First-principles data

Calculations on intermetallic TiNbRu2 (No. 123) with DFT-PBE yield a density of states within about 0.2 eV of the Fermi level of 0.746 states/eV per atom and a mean Fermi velocity of 3.547 10⁵ m/s.
Calculations on the intermetallic Al3In (100) surface (No. 139) (film thickness 6.3 Å) with DFT-PBEsol yield a density of states within about 0.2 eV of the Fermi level of 0.436 states/eV per atom.
Calculations on the B2 ScCd (110) surface (film thickness 7.4 Å) with DFT-PBE yield a density of states within about 0.2 eV of the Fermi level of 1.270 states/eV per atom.
Calculations on the (10-10) face of cobalt nickel telluride CoNiTe4 (No. 164) (film thickness 13.3 Å) with DFT-PBE yield a density of states within about 0.2 eV of the Fermi level of 0.593 states/eV per atom.
With DFT-PBE, we obtain for the (11-20) surface of RuRh (R-3m) (5.4 Å film) a density of states within about 0.2 eV of the Fermi level of 1.601 states/eV per atom.
Calculations on intermetallic Al2MnCu (No. 123) with optB88-vdW yield a density of states within about 0.2 eV of the Fermi level of 0.403 states/eV per atom, a mean Fermi velocity of 4.531 10⁵ m/s, a spin polarisation near the Fermi level of -3.86 % and a largest spin moment on one atom of 2.150 μB.
Calculations on the (010) surface of ZrGe2 (Cmcm) (22.3 Å film) with DFT-PBE yield a density of states within about 0.2 eV of the Fermi level of 0.298 states/eV per atom.
Calculations on a (001)-oriented film of strontium copper oxide Sr2CuO4 (slab thickness of about 12 Å, indexed in the ordered cell, Sr atoms nearest the surface replaced with Ca) with DFT-PBEsol (remark: doubtful) yield a density of states within about 0.2 eV of the Fermi level of 0.701 states/eV per atom.
Calculations on MgIn (P4/mmm) with PBE+D3(BJ) yield a density of states within about 0.2 eV of the Fermi level of 0.406 states/eV per atom and a mean Fermi velocity of 13.00 10⁵ m/s.
With DFT-PBE, we obtain for the intermetallic FeCo3 (110) surface (No. 47) (film thickness 6.0 Å) a density of states within about 0.2 eV of the Fermi level of 0.946 states/eV per atom, a spin polarisation near the Fermi level of -65.68 % and a largest spin moment on one atom of 2.612 μB.
Calculations on a (001)-oriented film of hafnium zirconium silicide HfZrSi2 (ca. 12 Å thick, in the ordered crystal's own setting) with DFT-PBEsol yield a density of states within about 0.2 eV of the Fermi level of 0.594 states/eV per atom.
Calculations on the indium gallium carbide InGa3C3 (No. 187) with WC yield a density of states within about 0.2 eV of the Fermi level of 0.267 states/eV per atom.
With DFT-PBE, we obtain for TlSbPBr (R3m) a density of states within about 0.2 eV of the Fermi level of 0.092 states/eV per atom.
With DFT-PBE, we obtain for the B2 CoTi (110) surface (film thickness 12.7 Å) a density of states within about 0.2 eV of the Fermi level of 0.830 states/eV per atom, a spin polarisation near the Fermi level of 29.09 % and a largest spin moment on one atom of 0.884 μB.
Calculations on the (11-20) surface of HfZrCN (P3m1) (8.0 Å film) with DFT-PBEsol yield a density of states within about 0.2 eV of the Fermi level of 0.504 states/eV per atom.
Calculations on the intermetallic Nb2WMo2 (100) surface (No. 12) (film thickness 13.0 Å) with revPBE yield a density of states within about 0.2 eV of the Fermi level of 0.655 states/eV per atom.
Calculations on the intermetallic IrMn (110) surface (No. 123) (film thickness 3.7 Å) with DFT-PBEsol yield a density of states within about 0.2 eV of the Fermi level of 1.464 states/eV per atom and a spin polarisation near the Fermi level of 25.48 %.
With DFT-PBE, we obtain for Nb2Cr2CN (P4mm) a density of states within about 0.2 eV of the Fermi level of 0.435 states/eV per atom.
Calculations on the rock-salt zirconium(IV) carbide (001) surface (No. 225) (film thickness 14.0 Å) with DFT (r2SCAN) yield a density of states within about 0.2 eV of the Fermi level of 0.147 states/eV per atom.
With DFT-PBE, we obtain for a (010)-oriented film of intermetallic TaNb (t_film ≈ 14 Å, surface ∥ parent {110}_cubic, outermost Nb → V) a density of states within about 0.2 eV of the Fermi level of 1.488 states/eV per atom.
Calculations on the (100) face of strontium iron palladium germanide SrFePdGe2 (No. 119) (film thickness 4.2 Å) with DFT-PBEsol yield a density of states within about 0.2 eV of the Fermi level of 0.841 states/eV per atom, a spin polarisation near the Fermi level of -11.16 % and a largest spin moment on one atom of 2.278 μB.
With DFT (r2SCAN), we obtain for Si5C (No. 119) a density of states within about 0.2 eV of the Fermi level of 0.033 states/eV per atom.
With revPBE, we obtain for intermetallic LiAg (No. 194) a density of states within about 0.2 eV of the Fermi level of 0.316 states/eV per atom and a mean Fermi velocity of 10.34 10⁵ m/s.
With rev-vdW-DF2, we obtain for an atomically thin sheet of WS2 (tungsten(IV) sulfide) (No. 31) (N = 2 layers) a density of states within about 0.2 eV of the Fermi level of 0.260 states/eV per atom.
Calculations on the Mo2SiGe (100) surface (No. 4) (film thickness 4.9 Å) with DFT-PBEsol yield a density of states within about 0.2 eV of the Fermi level of 0.680 states/eV per atom.
Calculations on the intermetallic RuIr2 (0001) surface (No. 164) (film thickness 6.7 Å) with PW91 yield a density of states within about 0.2 eV of the Fermi level of 1.310 states/eV per atom.
Calculations on the (100) face of chromium manganese boride CrMnB8 (No. 12) (film thickness 8.1 Å) with r2SCAN+rVV10 yield a density of states within about 0.2 eV of the Fermi level of 0.229 states/eV per atom.
With DFT (r2SCAN), we obtain for the orthorhombic ruthenium diboride (100) surface (film thickness 7.1 Å) a density of states within about 0.2 eV of the Fermi level of 0.290 states/eV per atom.
Calculations on PtNiGe2 (P21/m) with r2SCAN+rVV10 yield a density of states within about 0.2 eV of the Fermi level of 0.359 states/eV per atom.
Calculations on ZrSnS2Se2 (P2/m) with PBE+rVV10L (remark: doubtful) yield a density of states within about 0.2 eV of the Fermi level of 0.156 states/eV per atom.
With optB88-vdW, we obtain for the (11-20) surface of CSi3 (P3m1) (5.1 Å film) a density of states within about 0.2 eV of the Fermi level of 0.538 states/eV per atom.
Calculations on the intermetallic Ni3Sn2Bi2 (001) surface (No. 12) (film thickness 5.2 Å) with DFT-PBEsol yield a density of states within about 0.2 eV of the Fermi level of 0.573 states/eV per atom.